diamond cubic Si in Fd-3m, Au on Si's site next to interstitial Li, charge -1, spin 1/2, about C1 symmetry, nucleus: Si with 3 Si at 2.34 to 2.37 Å, 1 Au at 2.44 Å and 1 Li at 2.71 Å, with the most spin by DFT-HSE06 (remark: the isotropic part lacks core polarization) -> principal ²⁹Si hyperfine value (smallest in size) -151 MHz, principal ²⁹Si hyperfine value (middle in size) -152 MHz, principal ²⁹Si hyperfine value (largest in size) -242 MHz
amorphous SiO2 with 4.1 OH per nm², band of the Si-O stretch of OH bonded to Si (mixed with the Si-O stretch of O bonded to Ru and Si; the highest in wavenumber of 3 such; one mode per cell) at the reacting site after the step O-H* + O-Ru(C5H5)* → (O)2Ru* + CpH (earlier: RuCp2 binds at O-H and loses Cp as CpH), 1.5 nm² cell by rev-vdW-DF2 (remark: such values missed their lab check in r2SCAN+rVV10; one small patch, and a learned potential made the glass; the product may have lower forms) -> harmonic wavenumber 997 cm-1
dissociation of NbBr5* into NbBr4* and Br* on the Si-terminated NbSi2(10-12) surface precovered with 13.7 Si atoms/nm², 1.53 nm² cell by r²SCAN+rVV10//rev-vdW-DF2 (remark: the same calculation in rev-vdW-DF2 missed its lab check on clean surfaces' barriers; the layer has a lower arrangement that the search missed; the barrier may be too high, as the path starts above the reactants' lowest state; the surface itself rearranges; the clean surface was searched harder than the layer) -> energy of the transition state less that on the clean surface, both relative to the gas 1.27 eV
diamond-cubic Ge in Fd-3m, Pt on Ge's site, at the measured lattice, charge -1, spin 1/2, about Cs symmetry, nucleus: Ge with 1 Pt at 2.39 Å and 3 Ge at 2.44 to 2.49 Å, 2.39 Å from the atom with the most spin, mean of 2 alike by r²SCAN on HSE06 geometries (remark: sensitive to the k-mesh) -> net spin on the atom (in its Voronoi cell) 0.112 electrons
O3 adsorption complex on an isolated two-dimensional MoSe2 single layer, coverage 0.66 per nm², intact by r²SCAN+rVV10 (remark: the gap nearly closes, so it's sensitive to the cell and method) -> shortest nonbonded distance from adsorbate O to surface Se 2.93 Å, largest change in O-O bond length on adsorption 0.017 Å
the first transition state in the aqueous cleavage of the Si-Sb bond of SiH2(OH)-SbH2 (a cluster model of antimony-doped silicon) by HF with H3O⁺, 3 further explicit waters, etchant at 1 mol/L, its parts already together, associative path; at this point: Si-F forms and H transfer by B3LYP-D4/C-PCM -> Si-Sb distance (bond to the leaving group) 2.599 Å, magnitude of the imaginary frequency 213 cm-1, Si-F distance (forming bond) 2.134 Å, angle between the forming bond and the bond to the leaving group 89 degrees
B1 N1 in F-43m, boron-site carbon neighboring a hydrogen interstitial, charge 0, C3v symmetry, atom: the defect's C, with 1 H and 3 N as neighbours by DFT-r2SCAN -> on-site force constant (stiffest axis, with all other atoms held) 57.9 eV/Å², on-site force constant (middle axis, with all other atoms held) 42.1 eV/Å², on-site force constant (softest axis, with all other atoms held) 41.3 eV/Å²
Al3 Ni2 in P-3m1, calcium impurity atoms dissolved, rich limits set by the pure elements or spontaneous vacancies, ignoring other compounds by PBEsol on r²SCAN geometries (remark: the same calculation in r2SCAN missed its lab check; this route is in doubt) -> equilibrium activation energy of diffusion by Ni vacancies, from its most stable site (Ni-rich) 6.13 eV, equilibrium activation energy of diffusion by Al vacancies, from its most stable site (Ni-rich) 2.57 eV, equilibrium activation energy of diffusion by Ni vacancies, from its most stable site (Al-rich) 1.99 eV, equilibrium activation energy of diffusion by Al vacancies, from its most stable site (Al-rich) 3.60 eV